Calculated properties

infinite-layer CuCaO2 by vdW-DF-cx → average DOS within approximately ±0.4 eV of the Fermi level 0.193 states/eV per atom
rubidium calcium chloride (RbCa2Cl5) [Immm] by PET-OMAD-S+D3(BJ) (machine-learned potential) (remark: without LO-TO splitting) → highest optical phonon frequency at Γ 273 1/cm
Ba2UCuO6 [I4/m], (100) surface, 5.7 Å film by DFT-HSE06 → theoretical VBM–CBM gap 2.81 eV
molybdenum phosphide (MoP2) [Cmc21], Sb atom occupying a P lattice site (4-fold site), substituted fraction x = 1/24 by DFT-HSE06 → average DOS within approximately ±0.4 eV of the Fermi level 0.116 states/eV per atom
CoNi3Cu2 intermetallic [P4mm], (110)-oriented surface, film thickness 3.5 Å by DFT-HSE06 (remark: doubtful: it includes the strain energy of another functional's geometry) → surface energy per unit area 1.40 J m⁻²
delta-WN, Ru atom occupying a W lattice site, substituted fraction x = 1/18 by SCAN → average DOS within approximately ±0.4 eV of the Fermi level 0.433 states/eV per atom
Co3Ag [P-6m2], Mg substituting for Ag, 1 in 9 by DFT-r2SCAN (remark: doubtful: the cells may differ in a second way, such as a distortion that only some of them made, so their differences needn't come from the stated change) → ΔE_sub -0.92 eV
In3Al2P4As [Imm2], (010) surface, 8.1 Å film by HISS → theoretical direct band gap 2.472 eV
K5HBr4 [I4/mmm], (001) surface, 16.0 Å film by DFT-HSE06 → theoretical direct band gap 4.601 eV
lanthanum nickel oxide (LaNiO3) [Imma], neutral Li interstitial, simulation box of 40 atoms by PBEsol+DMFT → maximum long-time d-shell magnetic moment in the paramagnetic phase 0.912 Bohr magnetons, maximum short-time (τ = 0) d-shell moment 1.465 Bohr magnetons
Mo10B5C [Cmme], middle pair by DFT-PBEsol (remark: doubtful: the cell, or its vacuum, may be too small for this result) → defect pairing energy (negative when pairing is favourable) 0.051 eV
Y4ScAg5 [P4/mmm], (101) surface, 10.3 Å film by DFT-HSE06 → average DOS within approximately ±0.2 eV of the Fermi level 0.548 states/eV per atom
cadmium zinc sulfide (CdZn6S7) [R3m], Bi atom occupying a Zn lattice site (site 2 of 6), substituted fraction x = 1/18 by DFT-r2SCAN → ΔE_sub 3.30 eV
ordered Zn0.5Cd0.5Se2 [P21/c] by MACE-MPA-0 (machine-learned potential) → heat of formation -0.34 eV per atom
manganese gallium germanide (Mn2GaGe) [I4mm], (100)-oriented surface, film thickness 6.8 Å by DFT-PBEsol (remark: doubtful) → net spin moment 0.55 Bohr magnetons per atom
MnFe2CoPt2 intermetallic [P4mm], (110)-oriented surface, film thickness 7.4 Å by DFT-PBEsol → average DOS within approximately ±0.2 eV of the Fermi level 1.229 states/eV per atom, spin polarisation near the Fermi level -25.47 %, maximum atom-resolved spin moment 3.194 Bohr magnetons
gamma-Li3PS4, I atom occupying a S lattice site (site 2 of 3), substituted fraction x = 1/16 by evGW@r2SCAN → theoretical highest occupied to lowest unoccupied eigenvalue gap 2.599 eV
tungsten molybdenum vanadium telluride (WMo2VTe8) [Pmm2], Cl atom occupying a Te lattice site (site 3 of 4), substituted fraction x = 1/16 by r2SCAN+rVV10 → average DOS within approximately ±0.4 eV of the Fermi level 0.190 states/eV per atom, spin polarisation near the Fermi level -30.03 %, total magnetic moment per cell 0.999 Bohr magnetons, maximum atom-resolved spin moment 1.301 Bohr magnetons
LaPdAgSn2 intermetallic [P4/nmm], (100)-oriented surface, film thickness 9.1 Å by DFT-r2SCAN → vacuum work function 4.10 eV
SnPb4SSe4 [C2/m], (110)-oriented surface, film thickness 8.1 Å by MS-PBEl (remark: doubtful: it includes the strain energy of another functional's geometry) → surface energy per unit area 0.27 J m⁻²
MgPt3 intermetallic [Cmmm] by DFT-r2SCAN → a-axis length 5.618 Å, length of lattice vector b 7.618 Å, cell parameter along the c axis 2.851 Å
As2SSe2 [C2/m], Cl atom occupying a Se lattice site (3-fold site), substituted fraction x = 1/12 by r2SCAN+D3(BJ) → theoretical maximum gap around the Fermi energy 0.403 eV, theoretical highest occupied to lowest unoccupied eigenvalue gap 0.111 eV [lab value: undoped As2SSe2 (amorphous): optical gap = 1.62 eV (298 K, photon energy where absorption coefficient is about 8 cm-1, optical transmission)]
VNi2Al intermetallic [Fm-3m], (110)-oriented surface, film thickness 4.1 Å by mBEEF → vacuum work function 4.81 eV
MgSiPAs [I212121], Sb atom occupying an As lattice site, substituted fraction x = 1/10 by DFT-r2SCAN → ΔE_sub 0.91 eV